| compound | space group | method | mean atomic volume [Å^3/atom] |
|---|---|---|---|
| SnBr₂ (stannous bromide) | Pnma | r2SCAN+rVV10 | 31.2 |